crystal & space group & system & functional & remark & result \\
\hline
hydroxylated wurtzite ZnO(0001) surface with a bridging OH density of 5.6 nm⁻² & - & reaction O-SnI3* + H2O → O-SnI2(OH)* + HI (co-reactant's ligand exchange; following O-H* + SnI4 → O-SnI3* + HI; the grafted Sn is bonded to two O of the surface; one surface proton has also moved), surface cell area 1.08 nm² & ωB97M-V//r2SCAN+rVV10 & r2SCAN+rVV10 missed its lab check on barriers; other bonds change too; the barrier may be largely the molecule's release from another site; the polar slab has an unscreened field; the saddle may be that of another motion & activation barrier from the adsorbed state 2.88 eV; ETS relative to separated reactants 1.57 eV; Eb,rev referenced to the adsorbed products 0.72 eV \\
a free-standing (-111) film of 6 cation layers cut from monoclinic (P21/c) ZrO2 & - & with 2 H2O taken up on each face, doped with 2 N for O and 1 O vacancy per 44 Å² cell, dopants in the outermost cation layer & PBEsol on r2SCAN+rVV10 geometries & the same calculation in r2SCAN+rVV10 missed its lab check & segregation energy relative to the middle of the film (negative if favorable) -1.787 eV per N \\
rutile SnO2 & P42/mnm & Co on Sn's site, charge +1, spin 1, about C2v symmetry, nucleus: Co with 6 O at 1.81 to 1.99 Å, part of the defect and with the most spin & r2SCAN on HSE06 geometries & the ground state is unsure & site spin magnetisation (Voronoi-cell integration) 0.784 electrons \\
bare Rh(111) & - & etch step CCl4(g) → CCl3 (on 2 Rh) + Cl (on 3 Rh), where the CCl3 is held only through its Cl, with no bond from its C to the surface (CCl4 breaking its C-Cl bond), 0.99 nm² cell & transition-state theory on r2SCAN+rVV10 & not checked against measurements; r2SCAN+rVV10's magnetism here may be an artefact & log10 of the first-order rate constant in s⁻¹ for reaction of the adsorbed reactant at 25 °C 11.8 \\
an O vacancy with added F near the interface of amorphous ZrO2 on amorphous Al2O3 & - & 0.1 Å into the amorphous Al2O3 from interface 1 & DFT-HSE06 & one site in one model & total spin magnetisation in charge state 0 1 Bohr magnetons; F–Al bond length, the shortest bond of the F atom, in charge state 0 1.797 angstrom; atomic charge of F in the intrinsic atomic orbital basis, charge state 0 -0.53 e; Hirshfeld spin population of the most spin-polarized atom, Zr, charge state 0 0.39 Bohr magnetons \\
AbbA BaC-stacked PtSSe/GaS heterobilayer with PtSSe on top, ordered Se-Pt-S from the bottom & - & stacking listed bottom to top, anions in uppercase, layers strained to a common in-plane lattice constant & optB86b-vdW & not checked against measurements & potential step (top vacuum minus bottom vacuum) -783.4 mV; interlayer shear phonon frequency with the layers treated as rigid 14.5 cm⁻¹; interlayer breathing mode frequency in the rigid-layer approximation 28.8 cm⁻¹ \\
a-InGaZnO4 obtained at a quenching rate of 3 K ps⁻¹ & - & O atom (of a hydroxyl; neighbours Zn at 2.00 Å (which has 3 O), In at 2.08 Å (6 O); H at 0.967 Å; 0.97 Å from the defect) at interstitial H (charge -1; as a hydroxyl; nearest metals Zn at 2.5 Å, In at 2.5 Å, Zn at 2.5 Å, In at 2.6 Å and Zn at 2.6 Å) & DFT-r2SCAN & not checked against measurements; a learned potential made the glass; it may ionize in a larger cell; metals trap two of the electrons, and in HSE06 such forms are almost never as stable as charge +1; includes a lasting rearrangement of the glass; without the cell's charged background, about 0.2 eV higher per unit of positive charge; with the core hole its sign may differ & initial-state oxygen 1s core-electron binding energy minus its mean value in the film without defects 0.03 eV; initial-state O 1s core-level shift (CLS) from the same atom's binding energy in the pristine structure -0.24 eV \\
Ga-on-As substitution close to the HfO2/GaAs(110) heterointerface & - & 1.1 Å into the GaAs from interface 1, the upper (110) face of GaAs against HfO2, site bonded to 3 Ga + 1 Hf & DFT-HSE06 & one site in one model; not converged with the cell's size; this method missed its lab check & disproportionation energy U_eff for 2 D^q → D^(q+1) + D^(q−1), q = 0 1.19 eV; disproportionation energy U_eff for 2 D^q → D^(q+1) + D^(q−1), q = -1 0.05 eV \\
zinc-blende InP & F-43m & Cd on In's site next to N on P's site, charge -1, atom: In with 1 N at 2.21 Å and 3 P at 2.59 to 2.60 Å, 2.2 Å from the defect & r2SCAN ΔSCF & such values missed their lab check, which had only other elements; one k-point can split like atoms by about 0.3 eV & In 3d binding energy shift with respect to the pristine bulk -0.19 eV; initial-state contribution to the In 3d core-level shift relative to the perfect crystal -0.28 eV; screening contribution to the In 3d binding-energy shift with respect to the pristine crystal 0.09 eV \\
amorphous oxide of Ga and Zn in the atomic ratio 5:1 & - & O atom (bonded to 3 Ga; 3.77 Å from the defect) at interstitial H (charge -1; as a hydroxyl; nearest metals Ga at 2.4 Å, Ga at 2.6 Å, Zn at 2.6 Å, Ga at 2.7 Å and Zn at 2.9 Å) & DFT-r2SCAN & such values missed their lab check; a learned potential made the glass; metals trap two of the electrons; includes a lasting rearrangement of the glass & ¹⁷O QCC (C_Q) 6.16 MHz; quadrupole asymmetry parameter η 0.09 \\
H-terminated Ge(111) (one H per surface Ge atom) & - & etch step (*Ge)SiH(OH)2 + HF(g) → *GeH + SiHF(OH)2(g) (HF breaking the last Si-Ge back bond), 1.25 nm² supercell & HSE06-D3(BJ)//r2SCAN+rVV10 with a ωB97M-V cluster correction & r2SCAN+rVV10 missed its lab check on barriers & energy barrier from the adsorbed reactants to the transition state 1.63 eV; TS energy relative to isolated reactants 1.20 eV; reverse activation barrier with respect to the adsorbed final state 2.62 eV \\
substitutional Hf on the Si site near the interface of orthorhombic Hf0.5Zr0.5O2(100) on amorphous SiO2 & - & at a depth of 1.0 Å in amorphous SiO2 from interface 2, 5-fold coordinated by O & HISS & one site in one model; a metastable level in HSE06; the same calculation in HSE06 missed its lab check & position of the +1/0 level above the valence-band top of orthorhombic Hf0.5Zr0.5O2 1.90 eV \\
amorphous indium gallium zinc oxide with an atomic ratio of In:Ga:Zn = 1:3:2 & - & O atom (neighbours Ga at 1.84 Å (which has 4 O), Ga at 1.90 Å (5 O), In at 2.11 Å (5 O); 2.9 Å from the defect) at an O vacancy (charge +2; the missing O was bonded to 2 Ga and 1 Zn; nearest metals Ga at 1.9 Å, Zn at 2.6 Å, Ga at 2.6 Å, Ga at 3.3 Å and Zn at 3.4 Å) & r2SCAN with half a core hole & such values missed their lab check; a learned potential made the glass & O K-edge absorption onset shift relative to the same atom without the defect -0.58 eV; O K-edge absorption centroid shift relative to the same atom without the defect -0.04 eV \\
alpha-quartz SiO2 & P3221 & Zr on Si's site next to interstitial Li, charge 0, spin 1/2, about C2 symmetry, nucleus: Zr with 4 O at 1.95 to 2.08 Å, part of the defect and with the most spin & DFT-HSE06 & hardly checked against measurements for such a metal; the orbital term is left out, and may be large; the isotropic part lacks core polarization & Zr-91 spin-dipolar hyperfine constant A_dip (A∥ = A_iso + 2A_dip) 14.8 MHz \\
O vacancy near the interface of HfO2/SiO2 on Si(001) (model 2) & - & 1.1 Å from the second SiO2/HfO2 interface, numbered 3, into amorphous HfO2, 2 Hf + 1 Si bonded & DFT-HSE06 & one site in one model; this method missed its lab check & Fermi contact coupling of 29Si at the atom carrying the most spin, charge state +1 -623.9 MHz \\
amorphous oxide of In and Ga in the atomic ratio 1:5 & - & Ga atom (neighbours O at 1.83, 1.90, 2.12 and 2.23 Å; H at 1.58 Å; nearest metal Ga at 2.86 Å; 1.58 Å from the defect) at an O vacancy holding one H (charge +1; as H on metal; the missing O was bonded to 3 Ga; nearest metals Ga at 2.0 Å, Ga at 2.1 Å, Ga at 2.2 Å, In at 3.5 Å and In at 3.7 Å) & LAK on r2SCAN geometries & such values missed their lab check; a learned potential made the glass & C_Q(⁷¹Ga) 31.4 MHz; quadrupole asymmetry parameter η 0.23 \\
Sn-substituted anatase TiO2 (I41/amd) ([Sn] = 1.8×10²¹ cm⁻³, 6.25% of Ti sites) & - & periodic charge-neutral doping, pristine r2SCAN lattice constants, SOC not included & LAK on r2SCAN geometries & not checked against measurements & ΔE_VBM (doped minus undoped, host cores aligned) -0.021 eV; Bloch character retained by the valence band edge 99 %; Sn-projected weight of the valence-band edge 0.1 %; ΔE_CBM (doped minus undoped, host cores aligned) 0.060 eV; conduction-band-edge spectral weight after doping 84 %; Sn character at the bottom of the conduction band 0.1 % \\
Mo((CH3)3CN)2Cl2 adsorbed on Mo(110) precovered with 11.4 Si per nm² & - & 1.75 nm² surface supercell & optB88-vdW//rev-vdW-DF2 & the same calculation in rev-vdW-DF2 missed its lab check on clean surfaces; the surface itself rearranges; an adsorbed state may be short-lived; it may split as it lands; the clean surface was searched harder than the layer & ΔΔE_ads vs. clean surface (positive = weaker binding) 2.99 eV \\
isolated Co adatom at the B-type step (triangular microfacet) on Ti(0001) & - & - & DFT-PBEsol & the same calculation in r2SCAN+rVV10 missed its lab check on barriers & diffusion barrier for hops on the terrace above the step 0.235 eV; hopping activation energy along the base of the step 0.153 eV; step-descent barrier by hopping, from the upper step edge 1.302 eV; ESB for a descending hop (descent transition state relative to terrace transition state) 1.097 eV \\
wurtzite gallium mononitride & - & complex of a missing gallium atom and a substitutional sulfur impurity at the nitrogen site, charge state +1, C_3v symmetry & HSE06 at r2SCAN's lattice & the ground state's spin is unsure & average distance between the defect S atom and 3 neighboring Ga atoms 2.293 angstrom \\
ZnTe (F-43m) at 6.25% Na occupancy of the Zn site (1.1×10²¹ Na atoms per cm³) & - & periodic dopant array, charge state q = 0, cell fixed to the undoped r2SCAN+rVV10 lattice, no SOC & TASK on r2SCAN geometries & not checked against measurements & EV − EF 0.217 eV; conduction band minimum relative to the Fermi level 2.877 eV \\
amorphous oxide of In and Zn in the atomic ratio 1:5 & - & O atom (bonded to 1 In and 3 Zn; 3.58 Å from the defect) at interstitial H (charge +1; as a hydroxyl; nearest metals Zn at 2.2 Å, Zn at 2.3 Å, Zn at 2.4 Å, Zn at 2.5 Å and Zn at 2.6 Å) & DFT-r2SCAN & not checked against measurements; a learned potential made the glass; without the cell's charged background, about 0.2 eV higher per unit of positive charge; with the core hole its sign may differ & initial-state oxygen 1s core-electron binding energy minus its mean value in the film without defects 0.46 eV; initial-state O 1s core-level shift (CLS) from the same atom's binding energy in the pristine structure -0.15 eV \\
the gas-phase ligand exchange SiH2(OCH3)2 + BH3 → SiH3OCH3 + BH2OCH3 & - & - & PBE0-D3(BJ)//ωB97X-D3(BJ) & not checked against measurements & ΔH of reaction at 298 K -48.0 kJ mol⁻¹ \\
gaseous SiF2(NH2) & - & name: amidodifluorosilicon & binary-encounter-Bethe (BEB) theory on G0W0 levels//ωB97X-D3(BJ) & not checked against measurements & total electron ionization cross section at 70 eV 7.35 Å²; total electron ionization cross section at 100 eV 7.52 Å²; total electron ionization cross section at 200 eV 6.46 Å²; total electron ionization cross section at 500 eV 4.05 Å²; total electron ionization cross section at 1000 eV 2.53 Å² \\